Simulation summary

crystal, space group, case, functional, remark, electron effective mass [electron masses], experiment
Al2AsP, R3m, -, PBE+D3, -, 0.32, -
Zn2PbSeTe2, Imm2, -, PBEsol, doubtful, 0.25, -
H4NF, P63mc, -, PBE, -, 0.63, -
Ga3P2As, P3m1, -0.8% biaxial strain in the (0001) plane, GLLB-SC, -, 0.19, -
InSbSe3, -, sheet, PBE, -, 0.15, -
SnZrSrBaO6, F-43m, -, PBE, doubtful, 0.40, -
GeSiO4, I-4, "+2.4% biaxial strain in the (110) plane, other dimensions held", revTPSS, -, 0.56, -
Ba3Si6N2O12, P-3, +2% uniaxial strain along [1-100], r²SCAN, -, 0.51, -
21R-carborundum, -, +2.25% shear strain between [11-20] and [1-100], GFN1-xTB (tight binding), -, 0.57, unstrained SiC (phase not stated): electron mass 0.6 m_e (mean value)
GeHfO4, P-3m1, P3m1 order with 38% unlike pairs, r²SCAN, -, 0.47, -
In2GaAl3P6, P-4m2, -1% biaxial strain in the (110) plane, optB88-vdW, doubtful, 0.31, -
CdHgTe2, R3m, on the lattice of PbCdTe2, optB88-vdW, doubtful: the gap is so narrow that the bands may be inverted, 0.05, -